First-principles data

In₃NAs₂ (P3m1, no. 156), +1.5% uniaxial strain parallel to [0001] | r2SCAN | volume: 24.0 Å³/atom
Y₂AlInO₆ (P2₁/c, no. 14), in the unit cell of Sc₂AlInO₆ | r2SCAN+rVV10 | calculated smallest direct gap: 6.029 eV